DFT results

Q: What does PBEsol + transition-state theory with r²SCAN vibrations give for the Si adatom on Mo/Si-terminated A15 Mo3Si(100) (most stable termination, unreconstructed) (remark: the same calculation in r2SCAN missed its lab check on pure metals' adatoms)?
A: The log₁₀ D for surface migration of the defect along the faster of two orthogonal directions at 300 °C (D in cm²/s) is -9.1, the base-10 logarithm of the surface mass diffusivity δD in cm³/s for the stoichiometric crystal at 100 °C, along the faster of two orthogonal in-plane directions is -29.4, the base-10 logarithm of the surface mass diffusivity δD in cm³/s for the stoichiometric crystal at 300 °C, along the faster of two orthogonal in-plane directions is -22.5 and the base-10 logarithm of the surface mass diffusivity δD in cm³/s for the stoichiometric crystal at 400 °C, along the faster of two orthogonal in-plane directions is -20.7.

Task: estimate the r²SCAN + transition-state theory with r²SCAN vibrations result for a vacant Cu site on the (001) surface of C2/m-phase CuAl with mixed Al/Cu termination (ideal bulk cut, most stable termination, unit cell with β = 125°) (remark: this method missed its lab check on pure metals' adatoms; a lower path may exist).
Answer: lg D_defect (D in cm²/s, 300 °C, ⊥ [0-10]) -17.4, log10 of the surface mass-transport diffusivity δD (cm³/s) at 100 °C across [0-10], stoichiometric crystal -37.1, log10 of the surface mass-transport diffusivity δD (cm³/s) at 300 °C across [0-10], stoichiometric crystal -26.8 and log10 of the surface mass-transport diffusivity δD (cm³/s) at 400 °C across [0-10], stoichiometric crystal -23.9